First-principles data

crystal & space group & theory & theoretical QP gap E$_{g}$ (G₀W₀, no e–h interaction) [eV] \\
\hline
n = 3 Ruddlesden–Popper Sr$_{4}$Ti$_{3}$O$_{10}$ & - & G0W0@r²SCAN, before the exciton & 3.67 \\
PbFCl-type YOCl & - & G0W0@r²SCAN, before the exciton & 7.29 \\
Li$_{5}$AgS$_{3}$ & Imm2 & G0W0@r²SCAN, before the exciton & 4.23 \\
NaH$_{2}$BS$_{3}$O$_{12}$ & C2 & G0W0@r²SCAN, before the exciton & 10.46 \\